First-principles data

According to DFT (r2SCAN), a Ga atom (bonded to 4 O; 3.76 Å from the defect) at interstitial H (charge +1; as a hydroxyl; nearest metals Zn at 2.4 Å, Ga at 2.5 Å, Zn at 2.6 Å, Ga at 2.6 Å and Zn at 2.8 Å) in amorphous Ga-Zn mixed oxide with a molar Ga-to-Zn ratio of 1:5 (remark: such values missed their lab check; a learned potential made the glass) has a NQCC C_Q for Ga-71 of 27.3 MHz and an asymmetry parameter of the nuclear quadrupole interaction of 0.24.

According to DFT (r2SCAN), a Ga atom (bonded to 5 O; to 4 O without the defect; 2.44 Å from the defect) at interstitial H (charge -1; as a hydroxyl; nearest metals Ga at 2.4 Å, Ga at 2.6 Å, Zn at 2.7 Å, Ga at 3.0 Å and Ga at 3.2 Å) in amorphous Ga-Zn mixed oxide with a molar Ga-to-Zn ratio of 5:1 (remark: such values missed their lab check; a learned potential made the glass; metals trap two of the electrons; includes a lasting rearrangement of the glass) has a NQCC C_Q for Ga-71 of 10.2 MHz and an asymmetry parameter of the nuclear quadrupole interaction of 0.31.

According to DFT (r2SCAN), a Ga atom (bonded to 4 O; 3.64 Å from the defect) at an O vacancy with one H 2.8 Å away (charge -1; as H on metal; the missing O was bonded to 2 Ga and 1 Zn; the metals nearest to the vacant site are Ga at 1.5 Å, Ga at 1.5 Å, Zn at 2.6 Å, Ga at 3.5 Å and Zn at 3.5 Å) in amorphous Ga-Zn mixed oxide with a molar Ga-to-Zn ratio of 2:1 (remark: such values missed their lab check; a learned potential made the glass; metals trap two of the electrons) has a NQCC C_Q for Ga-71 of 12.7 MHz and an asymmetry parameter of the nuclear quadrupole interaction of 0.74.

At the DFT (r2SCAN) level, a Ga atom (bonded to 4 O and 1 H; to 4 O without the defect; 1.76 Å from the defect) at interstitial H (charge -1; as H on metal; nearest metals Zn at 1.7 Å, Ga at 1.8 Å, Zn at 2.6 Å, Ga at 2.7 Å and Zn at 2.7 Å) in amorphous Ga-Zn mixed oxide with a molar Ga-to-Zn ratio of 1:1 (remark: such values missed their lab check; a learned potential made the glass; usually not the lowest form at this charge) shows a NQCC C_Q for Ga-71 of -19.3 MHz and an asymmetry parameter of the nuclear quadrupole interaction of 0.59.

According to HSE06 on r2SCAN geometries, a Ga atom (neighbours O at 1.85, 1.85, 1.86 and 1.89 Å; nearest metal Ga at 3.21 Å; 2.63 Å from the defect) at interstitial H (charge +1; as a hydroxyl; nearest metals Zn at 2.4 Å, In at 2.5 Å, Zn at 2.5 Å, Ga at 2.6 Å and Zn at 2.7 Å) in non-crystalline In–Ga–Zn oxide with [In]:[Ga]:[Zn] = 3:2:1 (remark: such values missed their lab check; a learned potential made the glass) has a NQCC C_Q for Ga-71 of 12.7 MHz and an asymmetry parameter of the nuclear quadrupole interaction of 0.30.

According to r2SCAN with semicore states, a Ga atom (bonded to 4 O at 1.80 to 1.90 Å) (the 3rd highest in coupling of 5 such) in amorphous In-Ga mixed oxide with a molar In-to-Ga ratio of 1:2 (quenched sample no. 6, free of defects) (remark: such values missed their lab check; a learned potential made the glass) has a NQCC C_Q for Ga-71 of 10.4 MHz.

According to LAK on r2SCAN geometries, a Ga atom (bonded to 5 O at 1.85 to 2.03 Å) in amorphous In-Ga-Zn oxide (In:Ga:Zn = 1:3:6) (defect-free, quenched sample 5) (remark: such values missed their lab check; a learned potential made the glass) has a NQCC C_Q for Ga-71 of 15.3 MHz.

At the DFT (r2SCAN) level, a Ga atom (bonded to 4 O; 2.41 Å from the defect) at interstitial H (charge -1; as a hydroxyl; nearest metals Ga at 2.4 Å, In at 2.4 Å, Ga at 2.5 Å, Zn at 2.6 Å and Ga at 2.7 Å) in non-crystalline In–Ga–Zn oxide with [In]:[Ga]:[Zn] = 1:4:1 (remark: such values missed their lab check; a learned potential made the glass; metals trap two of the electrons, and in HSE06 such forms are almost never as stable as charge +1) shows a NQCC C_Q for Ga-71 of -16.2 MHz and an asymmetry parameter of the nuclear quadrupole interaction of 0.09.